Simulation summary

1. β-Si3N4 (0001) surface with NH2 and NH densities of 6.0 and 6.0 nm⁻², respectively, reaction N-Zr(C5H5)(NMe2)2* + NH3 → N-Zr(C5H5)(NH2)(NMe2)* + HNMe2 (co-reactant's ligand exchange; following N-H* + ZrCp(NMe2)3 → N-Zr(C5H5)(NMe2)2* + HNMe2; the grafted Zr is bonded to one NH of the surface), 1.50 nm² simulation cell: transition-state theory on HSE06-D3(BJ)//r²SCAN+rVV10 (remark: r2SCAN+rVV10 missed its lab check on barriers) log k (base 10, s⁻¹) referenced to the adsorbed state, T = 300 °C 7.7, log k (base 10, s⁻¹) referenced to the adsorbed state, T = 400 °C 8.5
2. clean Cu(111), one impact of a neutral 50 eV Ar atom, incident along the normal, on a line that passes 0.71 Å from Cu at the top and 1.90 Å from Cu at the top, slab at 0 K: r2SCAN meta-GGA (remark: not checked against measurements; one trajectory, not a mean) residual energy change ΔE (relaxed slab and departed species at rest minus unperturbed slab and free projectile) 1.60 eV
3. (2,4-dimethylpentadienyl)(ethylcyclopentadienyl)ruthenium adsorbed on bare θ-TaN(0001), ending in Ta, non-dissociative adsorption, θ = 1.12 nm⁻²: r²SCAN+rVV10 (remark: the program warned about an electronic state; partly dissociated, with a bond stretched by over 18%; the surface is metastable, as it has a lower form; at best metastable, as a reacted form is lower in r2SCAN+rVV10) closest bonding distance of adsorbate Ru to surface Ta 2.69 Å, closest bonding distance of adsorbate C to surface Ta 2.21 Å, closest bonding distance of adsorbate H to surface Ta 1.96 Å, largest-magnitude change in Ru-C bond length on adsorption (signed) 0.949 Å, largest-magnitude change in C-H bond length on adsorption (signed) 0.128 Å, largest change in C–C bond distance upon adsorption 0.076 Å
4. 4H-SiC (P63mc), O on C's site next to a vacancy of Si, 4H polytype, charge -1, spin 1/2, on the hexagonal site of C and the quasi-cubic site of Si, about C1 symmetry, nucleus: C with 4 Si at 1.88 to 1.90 Å, 2.92 Å from the atom with the most spin: r²SCAN on HSE06 geometries N↑ − N↓ in the atom's Voronoi cell 0.038 electrons
5. gas-phase reaction WO2(OiPr)2 → WO2(OH)(OiPr) + propene: transition-state theory on ωB97M(2)//PBE0-D3(BJ) (remark: not checked against measurements) base-10 logarithm of the high-pressure limiting rate constant (in s⁻¹) at 200 °C -9.7, base-10 logarithm of the high-pressure limiting rate constant (in s⁻¹) at 300 °C -5.5, base-10 logarithm of the high-pressure limiting rate constant (in s⁻¹) at 400 °C -2.6
6. pair of neutral Mn and Ir atoms in vacuum, lowest-energy electronic solution found, vs. two non-interacting atoms: scalar-relativistic Hartree-Fock (remark: not checked against measurements; lacks spin-orbit coupling, which matters here) E_int at R = 1.6 Å 11.95 eV, E_int at R = 1.8 Å 5.667 eV, E_int at R = 2 Å 2.281 eV
7. an isolated pair of neutral V and W atoms, lowest electronic state found, relative to the separate atoms: scalar-relativistic MP2 (remark: not checked against measurements; lacks spin-orbit coupling, which matters here; less sure, as one determinant describes the pair poorly; far from CCSD(T), as second order isn't enough) E_int at R = 1.8 Å -8.282 eV
8. orthorhombic GeSe, N interstitial: HSE06 hybrid DFT (remark: a charge may not be stable; a lower state may be missing; this method missed its lab check) ε(-/3-) − E_v 1.22 eV, E_c − ε(-/3-) 0.14 eV